Compound & Case & Theory & Remark & log10(R_W(110)/R_Si$_{3}$N$_{4}$) for uptake at 150 °C \\
\hline
uncovered W(110) vs. NH$_{2}$/NH-terminated amorphous Si$_{3}$N$_{4}$ (4.3 and 4.3 per nm² respectively) & initial uptake of tetrakis(tert-butoxo)hafnium after the inhibitor trimethoxy(propyl)silane (100 Pa; a layer with a one-molecule gap in each cell wherever it stays), precursor at 10 Pa & transition-state theory on rev-vdW-DF2//r2SCAN+rVV10 (no better than guessing on published processes) & this method missed its lab check on sticking probabilities; first steps on ideal surfaces, not a film's selectivity; one patch of a glass that a learned potential made; the slab has a lower form; this approach missed its lab check on selectivity & -1.7 \\